1. fluorinated monoclinic ZrO2(-111), with 18.0 F per nm², reaction Zr* + 4 F* + 4 SiH4(g) → Zr vacancy + ZrH4(g) + 4 SiH3F(g) at a top Zr atom (originally bonded to 6 F; already out on the surface, 6.4 Å from its lattice site), in a rebuilt form of the surface, 1.33 nm² cell: r2SCAN+rVV10 (remark: this method missed its lab check on which materials etch; the surface has many rebuilt forms, and lower ones may exist; the surface is metastable, as it has a lower form) overall reaction energy per atom removed 7.59 eV
2. α-AlF3(01-12) at its sixfold site, reaction Al* + 3 F* + 2 Sn(acac)2(g) → Al vacancy + AlF(acac)2(g) + 2 SnF(acac)(g) at a top Al atom (originally bonded to 6 F), 1.92 nm² cell: RPBE//r2SCAN+rVV10 (remark: r2SCAN+rVV10 missed its lab check on which materials etch) overall reaction energy per atom removed 1.67 eV